Simulation summary

Within r²SCAN, a complex of a N interstitial and a N interstitial (N_i–N_i) in diamond cubic Si (charge 0, C2h symmetry, local vibrational mode: the 4th highest of 8, shared by the defect's N and N) is found to have a fraction of the mode's kinetic energy on one of the two N atoms of the defect of 0.36, a mode kinetic energy fraction on the second of the defect's two N atoms of 0.36, a higher of the kinetic energy distribution (KED) fractions for the 2 silicon atoms 1.73 Å from the defect's nitrogen of 0.13, a lower of the kinetic energy distribution (KED) fractions for the 2 silicon atoms 1.73 Å from the defect's nitrogen of 0.13 and a vibration angle from a ⟨100⟩ direction for one of the two defect N atoms of 24 °.
A complex of a P-on-Si substitution and an O vacancy (PSi–VO) in alpha-quartz SiO2 [P3221, #154] (charge +1, C1 symmetry, local vibrational mode: the only one, mainly a stretch of O-P, in a phonon gap) was studied in r²SCAN (remark: its lab check passed, but had no case like this), where its ¹⁶O → ¹⁸O isotope shift of the harmonic frequency for an O atom 1.56 Å from the defect P atom equals -29.3 1/cm.
B at the [1-100](11-21) STGB in hcp Ru (tilt axis [1-100], boundary plane (11-21)) (one solute per 0.84 nm² of boundary area) was studied in r²SCAN (remark: only its sign was checked against measurements; the host has moments that may be an artifact), where its Rice-Wang ΔW_sep per solute, no solute migration to a better surface site after cleavage (< 0 embrittling) equals -1.27 eV and its ΔW_sep (solute at its as-cleaved surface site) equals -0.24 J/m2.
One impact of a neutral 25 eV H atom on fluorinated monoclinic HfO2(-111), with 18.3 F per nm² (incident along the normal, aimed at a point 0.1 Å from the highest Hf atom, on a line that passes 0.54 Å from F 1.8 Å above the top and 0.10 Å from Hf at the top, slab at 0 K, at the moment of the greatest force on the projectile) was studied in r2SCAN molecular dynamics (remark: one trajectory, not a mean), where its force felt by the impacting particle equals 83.2 eV/Å, its separation between the projectile and its nearest O neighbour equals 0.61 Å, its depth of the impinging particle referenced to the topmost atom of the host (positive downwards) equals -0.49 Å and its projectile's kinetic energy equals 12.43 eV.